DFT results

r2SCAN+rVV10 gives MoOs2Al (space group No. 225) a lowest optical phonon frequency at Γ (imaginary shown as negative) of 181.8 cm-1.
PET-OMat-S (machine-learned potential) gives MnPtCu (space group No. 156) (remark: not the ground state) a lowest optical phonon frequency at Γ (imaginary shown as negative) of 73.82 cm-1.